First-principles data

hybrid DFT (HSE06) gives a vacancy of Al next to interstitial H in alpha-Al2O3 (R-3c) (charge 0, spin 1, about C1 symmetry, nucleus: Al with 6 O at 1.83 to 1.96 Å, 1.87 Å from the atom with the most spin) (remark: the ground state is unsure; the isotropic part lacks core polarization) an isotropic ²⁷Al HFCC of -12.6 MHz and a b(²⁷Al) = (A_∥ − A_iso)/2 of 0.66 MHz.